{"compound": "diamond cubic Si", "space_group": "Fd-3m", "system": "interstitial Sc, net spin 0 μB at charge +3 and 1 μB at charge +2", "method": "DD-r²SCAN + one-dimensional multiphonon theory with HSE06 coupling", "remark": "other routes probably dominate; such values missed their lab check badly, and real capture can be far faster", "direct multiphonon hole capture cross-section at 300 K, charge state +2 [cm²]": 3.8e-20}
{"compound": "monoclinic HfO₂", "space_group": "P2₁/c, no. 14", "system": "point defect Co_{Hf}, total magnetic moment 2 μB for q = +1 and 3 μB for q = 0, metastable configuration at q = 0", "method": "HSE06 + one-dimensional multiphonon theory", "remark": "the same atoms are lower as another defect; the spin is unsure; a lower electronic state was found; the host also self-traps holes; such values missed their lab check badly, and real capture can be far faster", "direct multiphonon hole capture cross-section at 300 K, charge state 0 [cm²]": 6.9e-16, "direct multiphonon hole capture cross-section at 150 K, charge state 0 [cm²]": 9.8e-16, "direct multiphonon hole capture cross-section at 450 K, charge state 0 [cm²]": 5.5e-16, "nonradiative hole capture coefficient at 300 K, direct multiphonon emission, for a centre initially in charge state 0 [cm³/s]": 4.5e-09, "local Arrhenius activation energy of the cross-section for capturing a hole at charge 0, near 300 K [eV]": -0.01}
{"compound": "wurtzite GaN", "space_group": "P63mc", "system": "interstitial Ga, net spin 0 μB at charge +3 and 1 μB at charge +2", "method": "HISS + one-dimensional multiphonon theory with HSE06 coupling", "remark": "from an extrapolated curve; near or past the s-wave limit, so it only shows fast capture; such values missed their lab check badly, and real capture can be far faster", "σn (direct multiphonon, 300 K, q = +3) [cm²]": 6.7e-14}
{"compound": "monoclinic ZnGaInO₄", "space_group": "P2/m, no. 10", "system": "Sn_{Ga}-Hᵢ complex, cation-ordered structure, total magnetic moment 1 μB for q = +1 and 0 μB for q = 0, metastable configuration at q = 0", "method": "HSE06 + one-dimensional multiphonon theory", "remark": "one charge is never the lowest (negative U); the pair isn't bound at some charges; one vibration describes it poorly; other routes probably dominate; such values missed their lab check badly, and real capture can be far faster", "σn (direct multiphonon, 300 K, q = +1) [cm²]": 1.1e-16, "σn (direct multiphonon, 150 K, q = +1) [cm²]": 4.7e-20, "σn (direct multiphonon, 450 K, q = +1) [cm²]": 1.5e-15, "electron capture coefficient Cn at 300 K by direct multiphonon capture, initial charge state +1 [cm³/s]": 2.5e-09, "Ea of the electron capture cross section around 300 K, defect initially in charge state +1 [eV]": 0.21}
{"compound": "β-Si₃N₄", "space_group": "P6₃/m, no. 176", "system": "Mg_{Si}-V_{N} complex, N site type: 3 × Si at mean 1.73 Å, spin polarization 0 μB at q = +1 and 1 μB at q = 0", "method": "HSE06 + one-dimensional multiphonon theory", "remark": "one charge is never the lowest (negative U); other routes probably dominate; such values missed their lab check badly, and real capture can be far faster", "direct multiphonon hole capture cross-section at 300 K, charge state 0 [cm²]": 2.3e-16, "direct multiphonon hole capture cross-section at 150 K, charge state 0 [cm²]": 3.7e-16, "direct multiphonon hole capture cross-section at 450 K, charge state 0 [cm²]": 1.7e-16, "nonradiative hole capture coefficient at 300 K, direct multiphonon emission, for a centre initially in charge state 0 [cm³/s]": 2.7e-09, "local Arrhenius activation energy of the cross-section for capturing a hole at charge 0, near 300 K [eV]": -0.02}
{"compound": "4H-SiC", "system": "point defect Cᵢ, μ_tot(q = +1) = 1 μB, μ_tot(q = 0) = 2 μB", "method": "HSE06 + one-dimensional multiphonon theory", "remark": "the spin is unsure; from an extrapolated curve; other routes probably dominate; depends on where the coupling is taken; such values missed their lab check badly, and real capture can be far faster", "direct multiphonon hole capture cross-section at 300 K, charge state 0 [cm²]": 2.6e-20, "direct multiphonon hole capture cross-section at 150 K, charge state 0 [cm²]": 2.3e-20, "direct multiphonon hole capture cross-section at 450 K, charge state 0 [cm²]": 4.6e-20, "nonradiative hole capture coefficient at 300 K, direct multiphonon emission, for a centre initially in charge state 0 [cm³/s]": 2.4e-13, "local Arrhenius activation energy of the cross-section for capturing a hole at charge 0, near 300 K [eV]": 0.02}
{"compound": "α-Al₂O₃", "system": "point defect P_{Al}, μ_tot(q = 0) = 0 μB, μ_tot(q = -1) = 1 μB", "method": "r²SCAN + one-dimensional multiphonon theory with HSE06 coupling", "remark": "from an extrapolated curve; such values missed their lab check badly, and real capture can be far faster", "σn (direct multiphonon, 300 K, q = 0) [cm²]": 1.6e-17}
{"compound": "monoclinic Ga₂O₃", "system": "point defect Mg_{Ga}, Ga site in a shell of 6 O, mean radius 2.00 Å, charge states +1 and 0 with net moments of 2 μB and 1 μB respectively, the 0 state being metastable", "method": "DD-r²SCAN + one-dimensional multiphonon theory with HSE06 coupling", "remark": "the carrier changes its orbital on the way; the host also self-traps holes; from an extrapolated curve; near or past the s-wave limit, so it only shows fast capture; such values missed their lab check badly, and real capture can be far faster", "direct multiphonon hole capture cross-section at 300 K, charge state 0 [cm²]": 1.3e-14}
{"compound": "monoclinic ordered Hf₀.₅Zr₀.₅O₂", "space_group": "Pc, no. 7", "system": "point defect Pt_{Hf}, total magnetic moment 1 μB for q = -1 and 0 μB for q = -2, metastable configuration at q = -1", "method": "r²SCAN + one-dimensional multiphonon theory with HSE06 coupling", "remark": "the host also self-traps holes; from an extrapolated curve; other routes probably dominate; near or past the s-wave limit, so it only shows fast capture; depends on where the coupling is taken; such values missed their lab check badly, and real capture can be far faster", "direct multiphonon hole capture cross-section at 300 K, charge state -2 [cm²]": 2.8e-14}
{"compound": "bixbyite In₂O₃", "system": "point defect Fe_{In}, In site in a shell of 6 O, mean radius 2.18 Å, charge states +2 and +1 with net moments of 3 μB and 4 μB respectively, the +1 state being metastable", "method": "HSE06 + one-dimensional multiphonon theory", "remark": "a lower electronic state was found; the carrier changes its orbital on the way; from an extrapolated curve; other routes probably dominate; depends on where the coupling is taken; such values missed their lab check badly, and real capture can be far faster", "σn (direct multiphonon, 300 K, q = +2) [cm²]": 1.3e-17, "σn (direct multiphonon, 150 K, q = +2) [cm²]": 3.7e-18, "σn (direct multiphonon, 450 K, q = +2) [cm²]": 4.3e-17, "electron capture coefficient Cn at 300 K by direct multiphonon capture, initial charge state +2 [cm³/s]": 3.2e-10, "Ea of the electron capture cross section around 300 K, defect initially in charge state +2 [eV]": 0.07}
{"compound": "ZnO", "system": "K incorporated on the Zn sublattice, overall spin moment 1 μB when the defect charge is 0, 0 μB when it is -1", "method": "DD-r²SCAN + one-dimensional multiphonon theory with HSE06 coupling", "remark": "from an extrapolated curve; near or past the s-wave limit, so it only shows fast capture; such values missed their lab check badly, and real capture can be far faster", "direct multiphonon hole capture cross-section at 300 K, charge state -1 [cm²]": 5.5e-13}
{"compound": "tetragonal HfSiO₄", "space_group": "I4₁/amd, no. 141", "system": "point defect V_{Hf}, μ_tot(q = +1) = 1 μB, μ_tot(q = 0) = 0 μB", "method": "r²SCAN + one-dimensional multiphonon theory with HSE06 coupling", "remark": "from an extrapolated curve; near or past the s-wave limit, so it only shows fast capture; such values missed their lab check badly, and real capture can be far faster", "direct multiphonon hole capture cross-section at 300 K, charge state 0 [cm²]": 1.7e-15}